Calculated properties

1. InGaN2(100) (Pmc21) [wurtzite (11-20)]/Au2O3(010) (Fdd2) junction: r2SCAN+rVV10 work of interfacial separation 2.17 J m⁻², shortest interatomic distance across the interface 1.46 Å, interface dipole potential step ΔV -0.81 eV
2. CrB on Ge(001): r²SCAN specific interface energy γi 1.94 J m⁻²